Calculated properties

Crystal	Symmetry	System	experiment	Functional	Remark	Result
CuZr2	C2/m	-	-	DFT (PBEsol)	-	lowest q = 0 optical phonon frequency ν_opt (minus sign if imaginary) 92.50 1/cm
BaSrPb2Sb2O	Imm2	-	-	DFT (PBEsol)	doubtful: the cell and its end members may not have kept one structure	BaSr3Sb2O–BaPb3Sb2O mixing energy (I4mm endmembers as reference) -40.15 meV atom⁻¹
TaO2H	R3m	-	-	rVV10	-	E_form -1.76 eV per atom
cesium hafnium iodide	Fm-3m	-	-	r2SCAN meta-GGA	-	lowest q = 0 optical phonon frequency ν_opt (minus sign if imaginary) 15.27 1/cm
CaPdF6	Fm-3m	-	-	GW (G0W0 from r²SCAN)	-	calculated direct gap E_g,dir 6.387 eV
BaCoPtP2	I-4m2	on the lattice of BaCoNiP2	-	vdW-DF2	-	magnetic moment per atom 0.26 μ_B/atom
Rb2TeS2F4	C2/m	-	-	DFT (PBEsol)	-	E_form -1.66 eV per atom
barium molybdate	P21/m	-	BaMoO4 (I41/a): formation enthalpy -370 kcal/mol (298 K)	HSE06 hybrid DFT	-	E_form -2.53 eV per atom
CaAg4P2	Cmmm	+1.6% biaxial strain in the (001) plane, other dimensions held	-	vdW-DF-C09	-	calculated band gap 0.00 eV
Sn2TiS3Se3	R3	-	-	rVV10	-	lowest q = 0 optical phonon frequency ν_opt (minus sign if imaginary) 52.09 1/cm
ZrGa2Al	I-4m2	-	-	r2SCAN meta-GGA	-	basal-plane resistivity due to electron-phonon scattering at room temperature 12.38 uOhm cm; c-axis ρ_e-ph at room temperature 13.96 uOhm cm; electron-phonon coupling parameter 0.284; electron mean free path at room temperature 12.74 nm
Cd3HgSb4As4	R3m	+1.5% biaxial strain in the (0001) plane	-	AM05	-	calculated band gap 0.00 eV
CeNiO3	R-3c	-	-	DFT (PBEsol)	not the ground state; doubtful	average volume per atom 10.7 Å^3/atom
PtPdGeSi	Pmn21	on the lattice of PtNiGeSi	-	r2SCAN meta-GGA	-	electron-phonon coupling parameter 0.294; electron mean free path at room temperature 11.55 nm
Ni2AlGa	P4/mmm	-	-	HSE06 hybrid DFT	-	E_form -0.59 eV per atom
Co4CuAgAl4	Pm	-	-	HSE06 hybrid DFT	doubtful: the cell isn't fully relaxed	calculated band gap 0.00 eV
Zr3S2Se4	P-3m1	-1% biaxial strain in the (0001) plane	-	GFN1-xTB (tight binding)	doubtful: it relaxed to a cell whose proportions differ from the given one's by over 8%	calculated band gap 0.12 eV
Co5Ga	Cmmm	-	-	DFT-LDA	-	magnetic moment per atom 1.05 μ_B/atom
Au5InP	P4/mmm	-	-	vdW-DF2	-	density of states within about 0.2 eV of the Fermi energy 0.414 states/eV per atom
Al2Sn2Si2O11	P-1	-	-	DD-r²SCANH	-	calculated band gap 5.48 eV
KBiO2	C2/c	+1% biaxial strain in the (010) plane	-	DFT (PBEsol)	-	lowest q = 0 optical phonon frequency ν_opt (minus sign if imaginary) 65.59 1/cm; relative permittivity ε_r (electronic contribution, averaged over directions) 4.385; long-wavelength refractive index n_∞ averaged over polarisation directions 2.094
AuCu5In2	I4/mmm	-	-	r²SCAN+SOC	-	density of states within about 0.2 eV of the Fermi energy 0.273 states/eV per atom
Sc8In	I4/mmm	-	-	PET-OMat-S (machine-learned potential)	-	average volume per atom 24.2 Å^3/atom
ZrIr2Zn	P4/mmm	-	-	WC	-	calculated band gap 0.00 eV